Calculations on GaSH [P1] with HSE06+D3(BJ) yield a calculated largest energy gap near the Fermi level of 3.125 eV and a calculated highest occupied to lowest unoccupied eigenvalue gap of 3.125 eV.
With DFT (LDA), we obtain for the (010) surface of BiSeI [Pnma] (6.3 Å film) an ionization energy of 5.70 eV. When BiSeI (Pnma) is measured, the ionisation energy is 6.3 eV (approximate; BiOI contamination observed on sample surface).
With DFT-r2SCAN, we obtain for Sn6SSe5 [C2/m] a ΔHf of -0.41 eV/atom.
Calculations on P substituting for O in H2MnOCl2 [Pnma] (12.5% P) with DSH (remark: doubtful: the k-mesh, or the interpolation on it, may be too coarse) yield a calculated largest energy gap near the Fermi level of 5.092 eV and a calculated highest occupied to lowest unoccupied eigenvalue gap of 5.092 eV.
Calculations on a neutral vanadium-on-Ti antisite in TiV2Ru [F-43m] (32-atom supercell, elemental reference states) with DFT-PBEsol yield a formation enthalpy of -0.02 eV.
With DFT-HSE06, we obtain for a Mn-on-Cu substitution (Mn_Cu) in Ir4Cu3O12 [Im-3] (1/6 substitution) (remark: doubtful: the cell isn't fully relaxed) a DOS within ~0.4 eV of EF of 0.175 states/eV per atom, a spin polarization near the Fermi level of -10.96 %, a net spin magnetisation per cell of 11.46 μ_B and a highest spin magnetic moment among all atomic sites of 3.515 μ_B.
With DFT-PBEsol, we obtain for FePt4PdP [P4/mmm] (remark: not the ground state) a DOS within ~0.4 eV of EF of 0.629 states/eV per atom, a spin polarization near the Fermi level of -53.55 % and a highest spin magnetic moment among all atomic sites of 3.380 μ_B.
With DFT-PBEsol, we obtain for the RbHgTlCl6 (11-20) surface [P312] (10.2 Å slab) a surface energy per unit area of 0.12 J/m2.